t-HfO2 (110) slab in vacuum (P42/nmc, 8 cation layers), Miller indices refer to a 3.6 × 3.6 × 5.2 Å cell, 2 O per 26 Å² cell on each surface replaced by 2 F each / r2SCAN+rVV10 (remark: not checked against measurements; it may have no barrier to the lower form; only metastable) / average cation Bader charge in cation layer 1 (counted from the surface with the higher vacuum level) 2.76 e / average cation Bader charge in cation layer 2 (counted from the surface with the higher vacuum level) 2.66 e / average cation Bader charge in cation layer 3 (counted from the surface with the higher vacuum level) 2.66 e / average cation Bader charge in cation layer 4 (counted from the surface with the higher vacuum level) 2.66 e / average cation Bader charge in cation layer 5 (counted from the surface with the higher vacuum level) 2.67 e / average cation Bader charge in cation layer 6 (counted from the surface with the higher vacuum level) 2.67 e